Calculated properties

[HSE06+D3(BJ)//r2SCAN+rVV10] W4 cluster adsorbed on monolayer MoSe2, lowest-energy structure found, unreacted with the surface (remark: the same calculation in r2SCAN+rVV10 missed its lab check; rests on an intact structure that is metastable against reacting with the surface; the program warned about an electronic state): cluster binding energy per atom vs. separated adatoms on the surface (positive = bound) = 2.54 eV, Eb/n relative to isolated gas-phase atoms (positive = bound) = 4.32 eV, fragmentation energy into adsorbed clusters of 2 and 2 atoms = 5.62 eV